We ran r²SCAN+rVV10 on Mo2SiSe2S4 in P21/m and found that its bulk modulus is 50 GPa. We ran r²SCAN+rVV10 on a (001)-oriented NaAcS2 surface in I41/amd and found that its surface energy is 0.5 J/m². When a (01-12)-oriented V2Mo6MnFe surface in R3m is calculated with r2SCAN, the surface energy is 2.9 J/m². When BaNb2O6 in R3m is calculated with TASK, the calculated excess of the least direct gap over the band gap in TASK is 0.00 eV. When NaNbO2 in P63/mmc is calculated with HSE06, of the electrons alone, at long wavelengths, the birefringence is 1.336 and the refractive index is 2.754. We ran r2SCAN on LiAlGe in F-43m (temperature: 300) and found that its lattice thermal conductivity in its best direction at 300 K by the Boltzmann equation in r2SCAN is 18.77 W/(m K), its mean lattice thermal conductivity with one isotope of each element at 300 K by the Boltzmann equation in r2SCAN is 19.78 W/(m K), its share of the heat-carrying phonons' scattering that is by four-phonon collisions at 300 K by the Boltzmann equation in r2SCAN is 4.5 %, its free path beyond which half of the heat is carried at 300 K by the Boltzmann equation in r2SCAN is 157.2 nm, its lattice thermal conductivity along a at 300 K by the Boltzmann equation in r2SCAN is 18.77 W/(m K) and its lattice thermal conductivity along b at 300 K by the Boltzmann equation in r2SCAN is 18.77 W/(m K). When Pb5Cu2Se6 in R-3m is calculated with HSEsol, the calculated least direct gap is 0.36 eV, the density is 8.26 g/cm³ and the energy above competing phases is 12 meV/atom. When NiCu2Zn in I4/mmm (spin-orbit: if heavy) is calculated with r2SCAN, the phonon-limited resistivity at 300 K along the best direction in r2SCAN, with any correction for spin-orbit coupling is 3.59 μΩ cm, the ratio of the highest to the lowest resistivity by direction in r2SCAN, with any correction for spin-orbit coupling is 1.06, the phonon-limited resistivity at 77 K by Ziman's formula in r2SCAN, with any correction for spin-orbit coupling is 0.55 μΩ cm, the rise of the phonon-limited resistivity with temperature at 300 K in r2SCAN, with any correction for spin-orbit coupling is 0.364 % per K, the Drude lifetime of the electrons at 300 K in r2SCAN, with any correction for spin-orbit coupling is 25.7 fs and the plasma energy in r2SCAN, with any correction for spin-orbit coupling is 7.15 eV. We ran Boltzmann equation in r²SCAN on SrPbDyTaO6 in P21/c (temperature: 300) and found that its mean lattice thermal conductivity at 300 K by the Boltzmann equation in r2SCAN is 1.40 W/(m K), its lattice thermal conductivity in its worst direction at 300 K by the Boltzmann equation in r2SCAN is 1.34 W/(m K), its ratio of the best direction's lattice thermal conductivity to the worst's at 300 K by the Boltzmann equation in r2SCAN is 1.10, its mean width of the phonons, as a share of their frequency, in r2SCAN at 300 K is 5.1 % and its share of the lattice thermal conductivity that is tunnelling between modes in r2SCAN at 300 K is 43 %. When AgScTe2 in P3m1 is calculated with r²SCAN+rVV10, the formation energy is -0.9 eV per atom. When Mn2FeCo2 in I4/mmm is calculated with phonons alone in PBEsol, with the spins held in order, at 300 K, the phonon-limited resistivity at 300 K is 24.86 μΩ cm and the phonon-limited mean free path of electrons at 300 K is 14.0 nm. We ran r²SCAN+D4 on ZrNb2 in Fd-3m and found that its density is 7.65 g/cm³, its energy above competing phases is 61 meV/atom and its states at Fermi level is 1.83 per eV per atom. When lithium metaniobate (LiNbO3) in P31c is calculated with HSE06, the net magnetic moment is 0.0 μB per atom. When AuAlTe2 in I-42d (temperature: 300) is calculated with Boltzmann equation in PBEsol, the mean lattice thermal conductivity at 300 K by the Boltzmann equation in PBEsol is 0.58 W/(m K), the lattice thermal conductivity in its worst direction at 300 K by the Boltzmann equation in PBEsol is 0.55 W/(m K), the ratio of the best direction's lattice thermal conductivity to the worst's at 300 K by the Boltzmann equation in PBEsol is 1.06, the mean width of the phonons, as a share of their frequency, at 300 K by the Boltzmann equation in PBEsol is 6.59 % and the share of the lattice thermal conductivity that is tunnelling between modes at 300 K by the Boltzmann equation in PBEsol is 15.57 %. When beta-copper divanadate is calculated with r²SCAN+U, the net magnetic moment is 0.0 μB per atom. When Ta2NbN5 in Cmcm is calculated with Meep, on r²SCAN with the gap of HSE06, the wire-grid extinction ratio at 248 nm is 44.4 dB and the wire-grid transmittance at 248 nm is 40 %. We ran HSE06+D3 on (S4)(S6)(As4O6)2 in Cm and found that its net magnetic moment is 0.0 μB per atom. We ran r2SCAN on WRh in P4/mmm and found that its shear modulus is 167 GPa and its Young's modulus is 427 GPa. We ran Boltzmann equation in the hybrid HSE06 on LiLaPt2O4 in P42/mmc (temperature: 300) and found that its mean lattice thermal conductivity at 300 K by the Boltzmann equation in HSE06 is 8.43 W/(m K), its lattice thermal conductivity in its worst direction at 300 K by the Boltzmann equation in HSE06 is 5.83 W/(m K), its ratio of the best direction's lattice thermal conductivity to the worst's at 300 K by the Boltzmann equation in HSE06 is 2.34, its mean width of the phonons, as a share of their frequency, at 300 K by the Boltzmann equation in HSE06 is 2.63 % and its share of the lattice thermal conductivity that is tunnelling between modes at 300 K by the Boltzmann equation in HSE06 is 3.92 %. When K12WO6 in Im-3m is calculated with r2SCAN, the formation energy is -1.2 eV per atom. When AgCdZn2 in Cmcm is calculated with r2SCAN, the formation energy is 0.0 eV per atom. We ran r2SCAN on ThAsH in P63/mmc and found that its density is 9.17 g/cm³, its energy above competing phases is -169 meV/atom and its cohesive energy is 5.01 eV/atom. We ran r²SCAN's bands fitted to HSE06's (with spin-orbit coupling) on CaPb3Te4 in Pm-3m (temperature: 600, bands: hse06, carriers: holes, doping: 19) and found that its band gap of the bands used, in HSE06 with spin-orbit coupling is 0.24 eV. We ran r²SCAN+D4 on CuGaCl4 in P-42c and found that its net magnetic moment is 0.0 μB per atom. We ran r²SCAN+rVV10 on PbHg2Te4 in I-4 and found that its net magnetic moment is 0.0 μB per atom. When HfTeSe in P63mc is calculated with HSE06, the calculated least direct gap is 1.32 eV. We ran r2SCAN on ZnSnO2F2 in Pmma and found that its density is 5.92 g/cm³, its energy above competing phases is 15 meV/atom and its cohesive energy is 4.24 eV/atom. We ran r2SCAN on Sc2TlC in P63/mmc and found that its formation energy is -0.6 eV per atom. We ran Boltzmann equation in r²SCAN+rVV10 on KLi4Mg2Bi2Sb in R3m (temperature: 300) (remark: relaxed again to a volume 9% larger than its try's) and found that its mean width of the phonons, as a share of their frequency, at 300 K by the Boltzmann equation in r2SCAN is 11.05 %. When KTlAl2O4 in Pbca is calculated with r2SCAN, the density is 5.09 g/cm³, the energy above competing phases is 6 meV/atom and the cohesive energy is 5.25 eV/atom. We ran r2SCAN on NaSmCoTaO6 in Pmn21 (remark: 4f levels left out) and found that its calculated band gap is 1.1 eV. We ran r²SCAN+rVV10 on ZnBe3Se4 in P-43m and found that its bulk modulus is 78 GPa.